DFT results

HSE06 run on O vacancy decorated with 2 H atoms close to the a-Al₂O₃/bixbyite-In₂O₃(001) interface, 0.1 Å into the amorphous Al2O3 from interface 1 (remark: one site in one model; a nearby site is lower; a lower state of another sort isn't counted; a lower structure may be missing; the passivant doesn't stay bonded at the defect; the defect moves or rebonds away from this site; includes a wider rearrangement of the stack; an unsure charge correction; not checked against measurements) finished: binding energy (positive if bound) relative to 2 free H atoms (Fermi level at the VBM of bixbyite In2O3) = 11.34 eV, binding energy (positive if bound) relative to 2 free H atoms (Fermi level at mid-gap of bixbyite In2O3) = 8.74 eV, binding energy (positive if bound) relative to 2 free H atoms (Fermi level at the CBM of bixbyite In2O3) = 6.13 eV